AlYSi (Cmcm, #63) was studied in WC, where its calculated band gap equals 0.0 eV.